Task: estimate the RPBE on rescaled rev-vdW-DF2 geometries result for Ga in place of one Al atom 5.7 Å below the Al-terminated NiAl(100) surface (remark: the same calculation in rev-vdW-DF2 missed its lab check on pure metals; the clean slab may be magnetic).
Answer: substitution energy (Ga taken from gaseous GaH3 minus 3/2 H2, Al returned to solid Al) -0.55 eV

Task: estimate the BEEF-vdW on rescaled rev-vdW-DF2 geometries result for a substitutional Ir atom in the top layer of Cu(110) (remark: the same calculation in rev-vdW-DF2 missed its lab check on pure metals).
Answer: substitution energy (Ir taken from solid Ir, Cu returned to solid Cu) 1.16 eV and segregation energy (from the like site 3.7 Å deep, negative if this site is favored) 0.97 eV

Task: estimate the RPBE on rescaled rev-vdW-DF2 geometries result for Ir on one Si site 0.6 Å below the Si-terminated hexagonal MoSi2(10-11) surface (remark: the same calculation in rev-vdW-DF2 missed its lab check on pure metals).
Answer: substitution energy (Ir taken from solid Ir, Si returned to solid Si) 0.89 eV and segregation energy (from the like site 4.5 Å deep, negative if this site is favored) -0.83 eV

Q: What does BEEF-vdW on rescaled rev-vdW-DF2 geometries give for substitutional Ag on the Si site 2.8 Å below the Si/Ti-terminated C54-TiSi2(131) surface (a < b < c setting) (remark: the same calculation in rev-vdW-DF2 missed its lab check on pure metals)?
A: The substitution energy (Ag taken from solid Ag, Si returned to solid Si) is 2.29 eV and the segregation energy (from the like site 4.6 Å deep, negative if this site is favored) is -0.19 eV.

Q: What does RPBE on rescaled rev-vdW-DF2 geometries give for Cu substituted for one N atom 2.4 Å below the N-terminated ε-TaN(10-11) surface (remark: the same calculation in rev-vdW-DF2 missed its lab check on pure metals)?
A: The substitution energy (Cu taken from solid Cu, N returned to gaseous NH3 minus 3/2 H2) is 5.28 eV and the segregation energy (from the like site 4.8 Å deep, negative if this site is favored) is -0.75 eV.

Q: What does r²SCAN+rVV10 on rescaled rev-vdW-DF2 geometries give for In in place of one Ni atom 5.2 Å below the ferromagnetic Ni(100) surface (remark: the same calculation in rev-vdW-DF2 missed its lab check on pure metals)?
A: The substitution energy (In taken from gaseous InH3 minus 3/2 H2, Ni returned to ferromagnetic solid Ni) is -1.66 eV.